With r2SCAN+rVV10//rev-vdW-DF2, we obtain for the surface reaction BH<sub>2</sub>_ads → BH_ads + H_ads on single-crystal Ru(10-11) (remark: the same calculation in rev-vdW-DF2 missed its lab check) an E<sub>TS</sub> − E<sub>IS</sub>, with the adsorbed reactant as initial state of 0.08 eV.
With rev-vdW-DF2, we obtain for the reaction W(N(CH3)2)* + O* → W(CH3NCH2)* + OH* on W(110) a C–H distance in the transition state, breaking bond of 1.50 Å, a length of the forming H-O bond in the transition state of 1.25 Å, a rigid-slab imaginary frequency at the first-order saddle point, given as a positive number of 1369 cm⁻¹, a net atomic Bader charges summed over the adsorbate in the transition state of -1.45 e and a ZPE(TS) − ZPE(reactant state) of -0.18 eV.
With LAK on r2SCAN geometries, we obtain for a Ga atom (neighbours O at 1.86, 1.90 and 1.92 Å; H at 1.58 Å; nearest metal Ga at 3.02 Å; 1.58 Å from the defect) at an O vacancy holding one H (charge 0; as H on metal; the missing O was bonded to 3 Ga; nearest metals Ga at 1.9 Å, Ga at 2.0 Å, Ga at 2.4 Å, Ga at 3.4 Å and Ga at 3.6 Å) in amorphous-phase Ga<sub>2</sub>O<sub>3</sub> (remark: not checked against measurements; a learned potential made the glass; it may ionize in a larger cell; the isotropic part lacks core polarization; this form is never the stable one in HSE06) a ⁶⁹Ga isotropic hyperfine coupling constant of 1269 MHz, a principal hyperfine parameter A<sub>ii</sub>(⁶⁹Ga), smallest by absolute value of 1247 MHz, an intermediate-magnitude ⁶⁹Ga A-tensor principal component of 1248 MHz and a largest-magnitude principal value of the ⁶⁹Ga hyperfine tensor of 1312 MHz.
Calculations on an Al cluster (n = 5) deposited on α-cristobalite SiO<sub>2</sub>(101) with 4.9 Q³ (single) silanols per nm² (unreacted with the surface) with r2SCAN+rVV10 (remark: this method missed its lab check; may include a change of the surface itself; rests on an intact structure that is metastable against reacting with the surface) yield an energy of the heaped or upright form less the flat-lying form of -0.06 eV.